First-principles data

| formula | space group | theory | result |
|---|---|---|---|
| Pd3AgSb | P21/m | r2SCAN | nearest neighbours (Pd–Sb) 2.69 Å; nearest neighbours (Ag–Ag) 2.74 Å |
| Ba2PbTe3 | Immm | r2SCAN+rVV10 | nearest neighbours (Pb–Te) 3.32 Å; nearest neighbours (Ba–Te) 3.43 Å |